First-principles data

| Compound | Space group | System | Method | Remark | Result |
|---|---|---|---|---|---|
| CsKSn2I6 | P4/mmm | 1 + 1 superlattice | PBE | - | volume 49.6 Å³ per atom |
| ordered SnSTe0.5Se0.5 | #156 | 2 + 2 superlattice | HSE06 | - | calculated band gap 0.00 eV |
| GaSe | - | free-standing 2D crystal, two layers, parallel, Se over Se | PBEsol+D3(BJ) | - | electron affinity 3.74 eV |
| TaNbN2 | Imm2 | 1 + 1 superlattice | PBEsol | - | volume 10.6 Å³ per atom |
| TaSnC2 | #186 | - | PBEsol | - | density of states within about 0.4 eV of the Fermi level 0.307 states/eV per atom |
| ordered CoCuAl0.5Ga0.5As | #6 | 1 + 1 superlattice | r2SCAN | doubtful: it includes the strain energy of another functional's geometry | formation energy -0.10 eV per atom |
| PtO2 | - | free-standing 2D crystal, two layers, turned 180°, O over O | HSE06@PBE | - | ionization potential 8.09 eV |
| PtAgCu2 | #123 | - | r2SCAN | doubtful: it includes the strain energy of another functional's geometry | formation energy -0.07 eV per atom |
| ordered Sn0.5Ge0.5Se0.5Te0.25S0.25 | #6 | 1 + 1 superlattice | rVV10 | - | volume 27.4 Å³ per atom |
| PtIrCo | P3m1 | - | SevenNet-l3i5 (machine-learned potential) | not the ground state | formation energy 0.00 eV per atom |
| Bi2Se2Te | - | free-standing 2D crystal, two layers, turned 180°, Se over Te | HSE06@PBE | - | ionization potential 5.91 eV |
| InMnO3 | P63/mmc | - | PBEsol | not the ground state; doubtful | spin polarisation near the Fermi level -4.69 % |